With PBEsol, we obtain for LiNbRhIn (No. 216) a frequency of the lowest Γ-point optical mode (negative values denote imaginary frequencies) of 180.9 cm-1 and a signed birefringence (n<sub>ε</sub> − n<sub>ω</sub>) of 0.000.

With SevenNet-l3i5 (machine-learned potential), we obtain for CaRhP (No. 131) a frequency of the lowest Γ-point optical mode (negative values denote imaginary frequencies) of -102.6 cm-1.

Calculations on MgLa<sub>2</sub>SiS<sub>6</sub> (No. 148) with SevenNet-0 (machine-learned potential) yield a frequency of the lowest Γ-point optical mode (negative values denote imaginary frequencies) of 73.33 cm-1.

With SevenNet-l3i5 (machine-learned potential), we obtain for Ag3BiO6 (Cmmm) a frequency of the lowest Γ-point optical mode (negative values denote imaginary frequencies) of -225.9 cm-1.

Calculations on MnCr<sub>2</sub>Co<sub>5</sub> (No. 65) with PBEsol yield a frequency of the lowest Γ-point optical mode (negative values denote imaginary frequencies) of 137.6 cm-1.

Calculations on MgZn<sub>3</sub>Se<sub>3</sub>Te (No. 44) with PET-OMAD-S (machine-learned potential) yield a frequency of the lowest Γ-point optical mode (negative values denote imaginary frequencies) of 40.89 cm-1.

Calculations on AgCuCl<sub>6</sub> (No. 148) with SevenNet-l3i5 (machine-learned potential) (remark: doubtful: it relaxed to a cell whose proportions differ from the given one's by over 8%) yield a frequency of the lowest Γ-point optical mode (negative values denote imaginary frequencies) of -76.60 cm-1.

With PET-OMAD-S+D3(BJ) (machine-learned potential), we obtain for monoclinic carbon tetrabromide (P = 6 GPa) a frequency of the lowest Γ-point optical mode (negative values denote imaginary frequencies) of 18.91 cm-1.

With PET-MAD-S 1.6+D3(BJ) (machine-learned potential), we obtain for W<sub>4</sub>Te<sub>3</sub>Se<sub>5</sub> (No. 8) a frequency of the lowest Γ-point optical mode (negative values denote imaginary frequencies) of 15.00 cm-1.

With PBEsol, we obtain for Pt<sub>5</sub>AuP (No. 123) a frequency of the lowest Γ-point optical mode (negative values denote imaginary frequencies) of 50.52 cm-1.

With PET-OMat-S (machine-learned potential), we obtain for Sc6Bi2SbTe3 (C2/m) a frequency of the lowest Γ-point optical mode (negative values denote imaginary frequencies) of 43.75 cm-1.

With MACE-MPA-0 (machine-learned potential), we obtain for ScCa2TaO6 (Fm-3m) a frequency of the lowest Γ-point optical mode (negative values denote imaginary frequencies) of -226.1 cm-1.

With LDA, we obtain for CaVIrGe2 (I-4m2) a frequency of the lowest Γ-point optical mode (negative values denote imaginary frequencies) of 45.57 cm-1.

With PET-OMAD-S (machine-learned potential), we obtain for Ti<sub>4</sub>InSnC<sub>2</sub> (No. 187) a frequency of the lowest Γ-point optical mode (negative values denote imaginary frequencies) of 65.60 cm-1.

Calculations on In<sub>4</sub>Al<sub>3</sub>As<sub>4</sub>Bi<sub>3</sub> (No. 160) with PET-OMAD-S (machine-learned potential) yield a frequency of the lowest Γ-point optical mode (negative values denote imaginary frequencies) of 13.02 cm-1.

With HSE06, we obtain for potassium uranate (No. 65) a frequency of the lowest Γ-point optical mode (negative values denote imaginary frequencies) of 68.63 cm-1.